Crystal & Symmetry & Case & Method & Theoretical band gap [eV] \\
\hline
CuBiO2 & P3m1 & at 8 GPa & PBE+U+D3(BJ) & 1.49 \\